{"compound": "BeH2", "space_group": "I-42d", "system": "(110) surface, 13.9 Å film", "method": "r2SCAN+rVV10", "electron affinity [eV]": 3.4}